We ran r2SCAN on Cd2STe [P4/mmm] and found that its density ρ is 6.516 g/cm^3, its average nearest-neighbor distance is 2.895 angstrom, its lattice constant a is 4.114 angstrom, its c is 5.789 angstrom and its mean bond length between the Cd site and its 6 nearest neighbours is 2.904 angstrom.